Computed values

At the PBE+D2 level, the (110) surface of MoGeSi [I4mm] (9.2 Å film) (remark: doubtful: it includes the strain energy of another functional's geometry) shows a surface energy of 2.51 J/m2.